Simulation summary

With r²SCAN+rVV10, we obtain for the Mg_Ga–Hf_Ga defect pair at the (10-10) 180° domain wall in wurtzite GaN (IDB* (zigzag) domain wall, defect charge 0, positions (0.333, 0.667, 0) and (-0.667, -0.333, 0) in units of the non-polar parent lattice vectors, 99 Å² of wall per defect) a shortest bond of Mg (at its best place at the wall) of 1.99 Å, a Bader charge of Mg (at its best place at the wall) of 1.70 e, a shortest bond of Hf (at its best place at the wall) of 1.97 Å, a Bader charge of Hf (at its best place at the wall) of 2.33 e, a shortest bond of Mg (in its preferred domain) of 2.00 Å and a Bader charge of Mg (in its preferred domain) of 1.69 e. With r²SCAN+rVV10, we obtain for the Ti-site Mg dopant–oxygen vacancy complex at the 180° (100) domain wall in tetragonal PbTiO$_{3}$ (with a and b clamped to SrTiO3, charge 0, defect at (0.5, 0.5, 0.5) and (0.5, 0.5, 0) of the non-polar parent's cell, one defect per 65 Å² of wall) a shortest bond of Mg (at its best place at the wall) of 1.96 Å, a Bader charge of Mg (at its best place at the wall) of 1.75 e, a shortest bond of Mg (in its preferred domain) of 2.01 Å and a Bader charge of Mg (in its preferred domain) of 1.75 e. Calculations on Mg in place of Al paired with O in place of N at the 180° domain wall on (11-20) in wurtzite AlN (the armchair inversion boundary, charge 0, defect at (0.333, 0.667, 0) and (0.333, 0.667, -0.5) of the non-polar parent's cell, one defect per 107 Å² of wall) with r²SCAN+rVV10 yield a shortest bond of Mg (at its best place at the wall) of 1.96 Å, a Bader charge of Mg (at its best place at the wall) of 1.70 e, a shortest bond of O (at its best place at the wall) of 1.86 Å, a Bader charge of O (at its best place at the wall) of -1.79 e, a shortest bond of Mg (in its preferred domain) of 1.99 Å and a Bader charge of Mg (in its preferred domain) of 1.70 e. Calculations on the Mg_Al–Hf_Al defect pair at the (21-30) 180° domain wall in wurtzite AlN (IDB* domain wall, kink-to-kink distance 2½ cells, step carried by the kinks already present, charge 0, two-site defect at (0.333, 0.667, 0) and (-0.667, -0.333, 0) of the nonpolar parent unit cell, planar defect density of 1 per 82 Å² of wall) with r²SCAN+rVV10 yield a shortest bond of Mg (at its best place at the wall) of 1.97 Å, a Bader charge of Mg (at its best place at the wall) of 1.69 e, a shortest bond of Hf (at its best place at the wall) of 1.96 Å, a Bader charge of Hf (at its best place at the wall) of 2.32 e, a shortest bond of Mg (in its preferred domain) of 1.99 Å and a Bader charge of Mg (in its preferred domain) of 1.69 e. With r²SCAN+rVV10, we obtain for Mg_Zn–V_O complex at the 180° (21-30) domain wall in wurtzite ZnO (IDB* domain wall, kink-to-kink distance 2½ cells, step carried by the kinks already present, charge 0, two-site defect at (0.333, 0.667, 0) and (0.333, 0.667, -0.5) of the nonpolar parent unit cell, planar defect density of 1 per 89 Å² of wall) a shortest bond of Mg (at its best place at the wall) of 1.92 Å, a Bader charge of Mg (at its best place at the wall) of 1.73 e, a shortest bond of Mg (in its preferred domain) of 1.95 Å and a Bader charge of Mg (in its preferred domain) of 1.73 e.